r²SCAN gives the (011̄3) Nb₃C₂N surface in P3̄m1 a work function of 3.72 eV.
r²SCAN gives the (101̄0) surface of Ti₃NbN₄ (titanium niobium nitride) in P6₃/mmc a work function of 3.21 eV.